Cd2OSe (Pnma), (100) surface, 9.0 Å film / r2SCAN / surface energy: 0.48 J/m²
TaRhP (Pnma, no. 62), (001) surface, 7.1 Å film / PBEsol / work function: 4.28 eV
LaAu3 (P63/mmc) / HSE06 / energy of formation: -0.67 eV per atom
Hf3GeCN (P-3m1, no. 164), Si-for-Ge substitution, 1 in 6 / PBEsol / substitution energy: 0.08 eV
NiPtO3 (R-3) / r2SCAN (remark: not the ground state) / lattice constant a: 5.152 Å / lattice constant c: 13.70 Å / density: 9.549 g/cm³ / mean distance to the nearest neighbour: 1.994 Å / shortest distance between two atoms: 1.988 Å
Zr3Ta3NiGe2 (P-62m, no. 189) / PET-OMat-S (machine-learned potential) / volume: 18.1 Å³ per atom
Mo3CoNi2Si3 (Imm2, no. 44) / PBEsol / elastic Debye temperature: 398.2 K
ScInS3 (P2_1/m, no. 11), 2D sheet, 2 layers / rVV10 / calculated smallest direct gap: 1.763 eV